{"compound": "amorphous InGaZnO4", "system": "O atom (bonded to 2 In and 2 Zn; 2.68 Å from the defect) at an O vacancy holding one H (charge -1; as H on metal; the missing O was bonded to 2 In, 1 Ga and 1 Zn; nearest metals In at 1.6 Å, In at 2.0 Å, Zn at 2.2 Å, Ga at 3.3 Å and Ga at 3.4 Å)", "method": "LAK on r2SCAN geometries", "remark": "such values missed their lab check; a learned potential made the glass; metals trap two of the electrons, and in HSE06 such forms are almost never as stable as charge +1; the sign means little, as η is near 1", "C_Q(¹⁷O) [MHz]": -2.40}